First-principles data

Within MEAM (force field), orthorhombic CoCu3 [Pmmm] is found to have a lowest optical phonon at the zone centre (negative if imaginary) of 115.6 cm⁻¹.
Within vdW-DF-C09, SnSe [Cmcm] (-1.5% uniaxial strain along [100], other dimensions held) is found to have an energy relative to the unstrained cell of 1.723 meV/atom and a uniaxial stress, positive in tension of -1.405 GPa.
trigonal HfCrN2 [P-3m1] was studied in GGA-PBEsol, where its computed band gap equals 0.0 eV.
MgZnO2 [P3m1] (at 3 GPa) was studied in HSE06@PBE, where its computed band gap equals 3.7 eV. Experiment gives Mg0.5Zn0.5O (alloy) a band gap of 4.5 eV (film, metastable solid solution).